a free-standing (111) film of 5 cation layers cut from cubic (Fm-3m) HfO2, at +3% biaxial strain, bare, held to its symmetry by r2SCAN+rVV10 (remark: not checked against measurements) → in-plane stress along the cell's 7.34 Å edge (of the equally strained bulk crystal, positive if tensile) 9.37 GPa, in-plane stress perpendicular to the cell's 7.34 Å edge (of the equally strained bulk crystal, positive if tensile) 9.37 GPa, in-plane shear stress magnitude along the cell's 7.34 Å edge (of the equally strained bulk crystal) 0.00 GPa